First-principles data

formula; space group; method; result
rhombohedral Mg3GeSe4; R3m, rhombohedral; r2SCAN+rVV10; "crystal density 4.59 g/cm^3; E_compound − E_competing phases 35 meV atom⁻¹; cohesive energy (E_coh) 3.67 eV atom⁻¹"
AgAu3Se2; R-3m; r2SCAN+rVV10; "crystal density 9.93 g/cm^3; E_compound − E_competing phases 105 meV atom⁻¹; cohesive energy (E_coh) 3.32 eV atom⁻¹"
tetragonal Pd5InGe; P4/nmm, tetragonal; DFT (r2SCAN); "crystal density 10.59 g/cm^3; E_compound − E_competing phases 18 meV atom⁻¹; cohesive energy (E_coh) 4.33 eV atom⁻¹; electronic DOS g(E_F) 0.34 per eV per atom"
AgTi4S8; P2/m; r2SCAN+rVV10; "crystal density 3.74 g/cm^3; E_compound − E_competing phases 4 meV atom⁻¹; cohesive energy (E_coh) 5.04 eV atom⁻¹; electronic DOS g(E_F) 0.42 per eV per atom"